[HISS] CuAu-I ordered In0.5Ga0.5As, Ti at the Ga position (TiGa), net spin 0 μB at charge +1 and 1 μB at charge 0 (remark: a lower electronic state was found; one charge would lose its carrier to a band; such values missed their lab check): vertical emission energy for radiative capture of an electron by the defect in charge state +1 = 0.81 eV, vertical hole photoionization energy of the defect in charge state +1 = 0.13 eV
[HISS] gallium phosphide, As at the Ga position (AsGa), net spin 1 μB at charge +1 and 0 μB at charge 0 (remark: such values missed their lab check): vertical emission energy for radiative capture of an electron by the defect in charge state +1 = 0.90 eV, vertical electron photoionization energy of the defect in charge state 0 = 1.29 eV, vertical emission energy for recombination of a valence band hole with the defect in charge state 0 = 1.25 eV, vertical hole photoionization energy of the defect in charge state +1 = 1.64 eV
[DFT (r2SCAN)] silicon, C at a substitutional site adjacent to a Na interstitial defect (C(Si)–Na(i)), net spin 1 μB at charge 0 and 0 μB at charge -1 (remark: one charge is never the lowest (negative U); the pair isn't bound at some charges; such energies were too low in their lab check): vertical emission energy for radiative capture of an electron by the defect in charge state 0 = 0.09 eV, vertical electron photoionization energy of the defect in charge state -1 = 0.42 eV, vertical emission energy for recombination of a valence band hole with the defect in charge state -1 = 0.35 eV, vertical hole photoionization energy of the defect in charge state 0 = 0.69 eV
[DFT (r2SCAN)] ordered Hf0.5Zr0.5O2 (Pc), native O interstitial (O(i)), net spin 0 μB at charge +2 and 1 μB at charge +1, in a metastable form at charge +2 (remark: one charge is never the lowest (negative U); one charge would lose its carrier to a band; such energies were too low in their lab check): vertical emission energy for radiative capture of an electron by the defect in charge state +2 = 1.43 eV
[hybrid DFT (HSE06)] C (Fd-3m), Al on C's site next to a vacancy of C, net spin 2 μB at charge -1 and 1 μB at charge -2 (remark: such energies were too low in their lab check): vertical emission energy for radiative capture of an electron by the defect in charge state -1 = 2.39 eV, vertical electron photoionization energy of the defect in charge state -2 = 2.51 eV, vertical emission energy for recombination of a valence band hole with the defect in charge state -2 = 2.78 eV, vertical hole photoionization energy of the defect in charge state -1 = 2.90 eV
[hybrid DFT (HSE06)] monoclinic ZrO2 (P21/c), Ir on Zr's site, net spin 1 μB at charge -2 and 0 μB at charge -3 (remark: one charge is never the lowest (negative U); such energies were too low in their lab check): vertical emission energy for radiative capture of an electron by the defect in charge state -2 = 0.48 eV, vertical electron photoionization energy of the defect in charge state -3 = 2.23 eV
[DD-r2SCAN] 4H-silicon carbide, B at the C position adjacent to a missing Si atom (BC–VSi), on the hexagonal site of Si and the quasi-cubic site of C, net spin 1 μB at charge +2 and 0 μB at charge +1, in a metastable form at charge +1 (remark: it has rearranged away from the named sites; a lower state was found; one charge is never the lowest (negative U); the same atoms are lower as another defect; such values missed their lab check): vertical emission energy for radiative capture of an electron by the defect in charge state +2 = 1.60 eV, vertical electron photoionization energy of the defect in charge state +1 = 2.32 eV, vertical emission energy for recombination of a valence band hole with the defect in charge state +1 = 1.18 eV, vertical hole photoionization energy of the defect in charge state +2 = 1.90 eV
[hybrid DFT (HSE06)] alpha-quartz silica, Ag at the Si position (AgSi), net spin 1 μB at charge 0 and 0 μB at charge -1 (remark: a lower electronic state was found; such energies were too low in their lab check): vertical emission energy for radiative capture of an electron by the defect in charge state 0 = 4.52 eV, vertical electron photoionization energy of the defect in charge state -1 = 6.68 eV, vertical emission energy for recombination of a valence band hole with the defect in charge state -1 = 1.14 eV, vertical hole photoionization energy of the defect in charge state 0 = 3.30 eV